Li$_7$Ge$_2$ (Cmmm), relaxed using the r2SCAN functional, c the shortest axis and b the longest | r2SCAN + SOC + Boltzmann transport with a constant relaxation time (remark: the same calculation in r2SCAN missed its lab check on Hall coefficients for a constant mean free path; so anisotropic that a polycrystal's value can lie far from the mean) | ordinary weak-field Hall coefficient at 295 K (negative if electron-like) (field along a) -7.46 ×10⁻¹⁰ m³/C | ordinary weak-field Hall coefficient at 295 K (negative if electron-like) (field along b) -0.047 ×10⁻¹⁰ m³/C | ordinary weak-field Hall coefficient at 295 K (negative if electron-like) (field along c) 0.793 ×10⁻¹⁰ m³/C | ordinary weak-field Hall coefficient at 295 K (negative if electron-like) (averaged over directions) -2.24 ×10⁻¹⁰ m³/C
layered hexagonal (held flat) GaN with La on 25% of the cation sites, stress-free, one quasi-random Ga36La12N48 cell | r2SCAN+rVV10 | volume per cation site 27.31 Å³ | c/a ratio 1.447
tetragonal (P42/nmc) phase of ZrO$_2$ doped with Al on 12.5% of cation sites, with 3.12% of the O sites vacant for charge compensation, fully relaxed, single Zr$_{28}$Al$_4$O$_{62}$ SQS | hybrid DFT (HSE06) (remark: not checked against measurements; the tetragonal cell is distorted, and is tetragonal only on average) | theoretical band gap (counting any defect levels) 5.48 eV
H loss from adsorbed cyclopentadienyl to give cyclo[CCHCHCHCH]* and H* on Ir(211) | harmonic transition-state theory on r2SCAN+rVV10//rev-vdW-DF2 (remark: the same calculation in rev-vdW-DF2 missed its lab check on barriers) | log10 of the forward rate constant in s⁻¹ (200 °C) 3.8 | log10 of the forward rate constant in s⁻¹ (300 °C) 5.5 | log10 of the forward rate constant in s⁻¹ (400 °C) 6.7 | log10 of the backward rate constant in s⁻¹ (300 °C, per site at unit coverages) 3.1
first transition state in the aqueous oxidation of the Ge-Si bond of GeH2(OH)-SiH3 (a cluster model of SiGe) by H2O2, 3 further explicit waters, etchant at 1 mol/L, multistep oxidation; at this point: Si-O forms and 2 H transfers | B3LYP-D4/C-PCM | Ge-Si distance (bond to the leaving group) 2.402 Å | magnitude of the imaginary frequency 679 cm-1
amorphous In-Ga-Zn oxide (In:Ga:Zn = 4:1:1), O atom (neighbours Ga at 1.81 Å (which has 4 O), In at 2.13 Å (6 O), In at 2.18 Å (4 O); 2.62 Å from the defect) at an O vacancy holding one H (charge +1; as H on metal; the missing O was bonded to 3 In and 1 Ga; nearest metals In at 2.1 Å, Ga at 2.2 Å, In at 2.3 Å, In at 2.7 Å and Zn at 3.0 Å) | DFT (r2SCAN) (remark: not checked against measurements; a learned potential made the glass; without the cell's charged background, about 0.2 eV higher per unit of positive charge; with the core hole its sign may differ) | initial-state O 1s binding-energy shift (relative to its element's mean in the defect-free film) -0.07 eV | initial-state O 1s binding-energy shift (relative to the same atom without the defect) 0.40 eV
chlorine-on-oxygen substitutional defect in amorphous indium-gallium-zinc oxide (In:Ga:Zn molar ratio of 1:4:1), charge -1, as a chloride ion, with two electrons trapped near it, with Cl bonded to Ga at 2.24 Å, Zn at 2.82 Å | DFT (r2SCAN) (remark: a learned potential made the glass) | highest harmonic wavenumber of the defect's atoms, with the host held 296 cm-1 | Bader charge of that Cl -0.67 e
gaseous Si(OMe)3(OPh), name: trimethoxy(phenoxy)silane | ωB97M-V//ωB97X-D3(BJ) (remark: not checked against measurements) | vertical ionization energy 8.40 eV | adiabatic ionization energy 7.88 eV